Calculated properties

formula & symmetry & system & method & remark & result \\
\hline
wurtzite GaN & #186 & Sc–Li defect pair (Sc$_\text{Ga}$–Li$_\text{Ga}$), charge -1, spin 1/2, about C1 symmetry, nucleus: Sc with 4 N at 1.99 to 2.11 Å, part of the defect, 4.65 Å from the atom with the most spin & hybrid DFT (HSE06) & not checked against measurements; the sign means little, as η is near 1 & quadrupole coupling eQVzz/h of ⁴⁵Sc 13.6 MHz; field-gradient asymmetry η 0.94 \\
HfO$_2$ & #29 & Si–Sc defect pair (Si$_\text{Hf}$–Sc$_\text{Hf}$), charge 0, spin 1/2, about C1 symmetry, nucleus: Sc with 7 O at 2.03 to 2.57 Å, part of the defect, 2.57 Å from the atom with the most spin & PBEsol on HSE06 geometries & not checked against measurements; a lower, rearranged state exists; the electron may be partly the host's own & quadrupole coupling eQVzz/h of ⁴⁵Sc -31.5 MHz \\